DFT results

1. C49-TiSi2 on Si(110), with segregated La: r2SCAN with HSE06 band edges (remark: this method failed its lab check) electron barrier 0.48 eV, hole barrier 0.63 eV
2. ErGa2 on a ZnO (10-10) substrate: r2SCAN with HSE06 band edges (remark: this method failed its lab check; 4f levels left out) electron barrier -0.28 eV, hole barrier 2.78 eV